## a single V adatom on bare NiSi(010), in the setting Pnma, whose b is the shortest axis
r2SCAN+rVV10 results
remark: this method missed its lab check on metal adatoms; the adatom is metastable, as it's lower once it enters or rearranges the surface; probably depends on the cell's size; functionals disagree on its spin; the thin slab distorts; the surface is metastable, as it has a lower form
adsorption energy relative to the free atom (negative = bound): -4.986 eV

## 3C-GaP, O–Si complex (O_P–Si_Ga), q = 0, point group Cs
HSE06 at r2SCAN's lattice results
Si–O bond length at the defect (64-site supercell, single k-point): 1.617 Å

## amorphous In-Ga oxide (In:Ga = 2:1), Ga atom (bonded to 4 O; 2.81 Å from the defect) at interstitial H (charge -1; as a hydroxyl; nearest metals In at 2.6 Å, In at 2.8 Å, In at 2.8 Å, In at 2.8 Å and Ga at 2.8 Å)
HSE06 on r2SCAN geometries results
remark: such values missed their lab check; a learned potential made the glass; metals trap two of the electrons, and in HSE06 such forms are almost never as stable as charge +1; includes a lasting rearrangement of the glass
⁷¹Ga NMR quadrupolar coupling parameter C_Q: -8.4 MHz

## V_S–2H complex near the a-SiO2/monolayer MoS2 interface, defect depth 1.5 Å from interface 1, host monolayer MoS2
r2SCAN+rVV10 results
remark: one site in one model; shallow levels aren't counted
stable defect charge at EF = EV of 1L-MoS2: 2 e
net charge of the most stable defect state when the Fermi level is aligned with the CBM of the MoS2 monolayer: -1 e

## oxygen monovacancy in the near-interface region of nitrogen-incorporated SiO2 on the 4H-SiC polar faces, 0.4 Å into the amorphous SiO2 from interface 1, the Si face, (0001), of 4H-SiC against nitrided SiO2, total charge 0, reaction: Si-Si + HF → Si-F + H-Si
r2SCAN+rVV10 + transition-state theory with a kT/h prefactor results
remark: one path at one site in one model; may include a change elsewhere in the stack; not checked against measurements
lg(kf/s⁻¹), ZPE-corrected, at 125 °C: 2.4
lg(kf/s⁻¹), ZPE-corrected, at 400 °C: 6.9
log10(k_rev/s⁻¹) with zero-point energy correction at 125 °C: -16.7
log10(k_rev/s⁻¹) with zero-point energy correction at 400 °C: -4.4

## dissociation of SiHCl3* into SiHCl2* and Cl* on the Si-terminated NiSi2(111) surface precovered with 15.6 Si atoms/nm², surface cell area 1.15 nm²
optB88-vdW//rev-vdW-DF2 results
remark: the same calculation in rev-vdW-DF2 missed its lab check on clean surfaces' barriers; the saddle is mainly another motion than the bond's breaking
activation barrier relative to the adsorbed reactant: 0.45 eV
apparent activation energy relative to the gas-phase reactant: 0.00 eV
ΔEa,app (covered − clean), with gas-phase reference states: 0.02 eV

## hexagonal BN, B–C complex (B_N–C_N), at the measured lattice, charge 0, spin 1/2, about C1 symmetry, nucleus: B with 2 N at 1.43 to 1.45 Å and 1 C at 1.54 Å, 2.56 Å from the atom with the most spin
hybrid DFT (HSE06) results
e²qQ/h for ¹¹B: 3.96 MHz
quadrupole asymmetry parameter: 0.05
net spin within the atom's Voronoi cell: 0.024 electrons
atomic s spin population ρs (PAW sphere): 0.003 electrons
Np↑ − Np↓ in the atom's PAW sphere: 0.012 electrons

## Ga-Zn-O in the amorphous phase (Ga:Zn at. ratio 2:1), Zn atom (bonded to 4 O; 3.97 Å from the defect) at an O vacancy holding one H (charge +1; as H on metal; the missing O was bonded to 2 Ga and 1 Zn; nearest metals Ga at 1.7 Å, Zn at 2.0 Å, Ga at 2.5 Å, Zn at 2.9 Å and Ga at 3.1 Å)
DFT (r2SCAN) results
remark: such values missed their lab check; a learned potential made the glass; includes a lasting rearrangement of the glass; the sign means little, as η is near 1
⁶⁷Zn quadrupole coupling constant (C_Q): -20.3 MHz
η (EFG): 0.90

## monoclinic HfO2 in P2_1/c, no. 14, C dopant on a Hf site (C_Hf), charge state -4, C relaxed off-center, resembling an interstitial–vacancy pair
r2SCAN + T-matrix results
remark: not checked against measurements; the defect's scattering is probably a little low; a charged defect's resonance can depend on the cell's size; the host's anharmonic force constants fit less well than usual
ν_res, lowest resonant scattering frequency of phonons, sharp or broad, from phase shifts: 3.0 THz

## Ga-O bond breaking by HF(aq) in Ga2O3 modeled as a Ga(OH)F(H2O)-OGa(OH)2(H2O) cluster, 3 extra explicit H2O, [etchant] = 1 M, incoming ligand coordinates to the metal first
ωB97M-V/SMD//B3LYP-D4 results
remark: this method missed its lab check; includes the metal's uptake of water; the metal may hold too few waters; forms with a further bridge, which can be much lower, were left out
ΔEel(separated reactants → reactant complex): -110.6 kJ mol⁻¹
Eel(TS1) − Eel(separated reactants) for Ga–F bond formation with H transfer: -71.6 kJ mol⁻¹
electronic energy of the post-reaction complex with respect to the separated reactants: -107.3 kJ mol⁻¹

## a Si vacancy near the interface of Al2O3 on 4H-SiC(0001), 1.4 Å into the 4H-SiC from interface 2, the C face, (000-1), of 4H-SiC against Al2O3, at a site bonded to 4 C
hybrid DFT (HSE06) results
remark: one site in one model; a metastable level; the defect moves or rebonds away from this site; this method missed its lab check
vertical transition level for charge +1 to 0 above the VBM of 4H-SiC: 2.96 eV
relaxation energy after the vertical transition from charge +1 to 0: 0.35 eV
vertical transition level for charge 0 to +1 above the VBM of 4H-SiC: 2.06 eV
relaxation energy after the vertical transition from charge 0 to +1: 0.55 eV
1D configuration coordinate offset ΔQ, charge states +1/0: 1.1 amu^½ Å

## gaseous AlMe2(OSiMe3), name: dimethyl(trimethylsiloxo)aluminium
G0W0@ωB97X-D3(BJ)//ωB97X-D3(BJ) results
EB of occupied level 1 (numbered from the HOMO, degenerate levels grouped): 10.0 eV